Q: What does HSE06 give for AgCuF6 (P312) (+3.6% shear strain between [11-20] and [1-100])?
A: The min. optical phonon freq. at Γ (imag. as negative) is 142.4 1/cm.

Task: estimate the HSE06 result for tetragonal SrCuSeF (P4/nmm) (-1% uniaxial deformation along [110]).
Answer: min. optical phonon freq. at Γ (imag. as negative) 62.53 1/cm

Task: estimate the SG4 result for hexagonal Ni3InSn2 (P6/mmm) (ε_biax = +1.5% in the (0001) plane).
Answer: min. optical phonon freq. at Γ (imag. as negative) 83.58 1/cm

Q: What does PET-OMAD-S+D3(BJ) (machine-learned potential) give for rhombohedral Mg3AlGaSe6 (R3m) (+3% uniaxial deformation along [1-100])?
A: The min. optical phonon freq. at Γ (imag. as negative) is 16.17 1/cm.

Task: estimate the r2SCAN result for hexagonal SrPt5 (P6/mmm).
Answer: min. optical phonon freq. at Γ (imag. as negative) 63.54 1/cm, phonon resistivity ρph perpendicular to c at T = 300 K 19.69 micro-ohm cm, ρph(300 K) along c 13.63 micro-ohm cm, λe-ph 0.319 and electronic mean free path at T = 300 K 8.165 nm

Task: estimate the LDA result for cubic La3YO (Pm-3m) (under 0.5 GPa pressure).
Answer: min. optical phonon freq. at Γ (imag. as negative) 88.99 1/cm

Q: What does PET-MAD-S 1.6 (machine-learned potential) give for rhombohedral CdIn2PbO6 (R-3)?
A: The min. optical phonon freq. at Γ (imag. as negative) is 84.43 1/cm, the average lattice thermal conductivity at 300 K is 5.938 W/(m·K), the 300 K lattice thermal conductivity (LTC) transverse to the c axis is 6.223 W/(m·K), the c-axis lattice thermal conductivity at 300 K is 5.370 W/(m·K) and the orientation-averaged phonon thermal conductivity at 300 K for isotopically pure material is 5.960 W/(m·K).

Q: What does PBEsol give for monoclinic Ba2La2O5 (C2/m) (same cell size and shape as Ba2Y2O5)?
A: The min. optical phonon freq. at Γ (imag. as negative) is 84.62 1/cm.

Q: What does r2SCAN give for monoclinic In6NbSbTe4 (C2/m)?
A: The min. optical phonon freq. at Γ (imag. as negative) is -133.7 1/cm.

Task: estimate the PBEsol result for PbCdSSe (P3m1).
Answer: min. optical phonon freq. at Γ (imag. as negative) 40.59 1/cm, direction-averaged optical dielectric constant 9.569, average lattice thermal conductivity at 300 K 2.467 W/(m·K), 300 K lattice thermal conductivity (LTC) transverse to the c axis 2.723 W/(m·K), orientation-averaged phonon thermal conductivity at 300 K for isotopically pure material 2.484 W/(m·K) and direction-averaged n(0) 3.093

Q: What does BEEF-vdW give for tetragonal W2IrCo (P4/mmm)?
A: The min. optical phonon freq. at Γ (imag. as negative) is 110.8 1/cm.

Task: estimate the rVV10 result for hexagonal ordered GaSe0.75S0.25 (P6_3mc) (ε_biax = +2.4% in the (0001) plane).
Answer: min. optical phonon freq. at Γ (imag. as negative) 12.93 1/cm

Task: estimate the PBEsol result for tetragonal LiBaInSb2 (I-4m2).
Answer: min. optical phonon freq. at Γ (imag. as negative) 60.63 1/cm

Q: What does PET-MAD-S 1.6 (machine-learned potential) give for tetragonal BaMgAsCl (P4/nmm)?
A: The min. optical phonon freq. at Γ (imag. as negative) is 49.71 1/cm.

Task: estimate the PET-OMat-S (machine-learned potential) result for D022 VAl3 (I4/mmm).
Answer: min. optical phonon freq. at Γ (imag. as negative) 222.6 1/cm

Task: estimate the PBEsol result for C54 TiGe2 (ε_biax = +1% in the (001) plane).
Answer: min. optical phonon freq. at Γ (imag. as negative) 89.15 1/cm